{"formula": "InAlO3", "sg": "R3c", "case": "(11-20) surface, 5.2 Å film", "xc": "DFT-PBE", "remark": "doubtful: it includes the strain energy of another functional's geometry", "surface energy σ [J/m²]": 1.14}
{"formula": "Ca₂BaAs₂", "sg": "Cmc2₁", "case": "(100) slab, 9.3 Å thin film", "xc": "RPBE", "remark": "doubtful: it includes the strain energy of another functional's geometry", "surface energy σ [J/m²]": 0.49}